Simulation summary

r2SCAN+rVV10 run on Ni at the coincidence interface between Cu(111) and bilayer graphene, most stable solute position, coverage one atom per 0.66 nm², 12:13 matching of surface cells, rotation 16.1°, graphene strain -1.5% and -1.5% (remark: an idealized interface, with no sites tried inside the graphene) finished: nearest Cu neighbour distance from the Ni solute = 2.47 Å, Q_Bader(Ni solute) = -0.06 e, nickel solute atomic volume from Voronoi analysis = 11.0 Å^3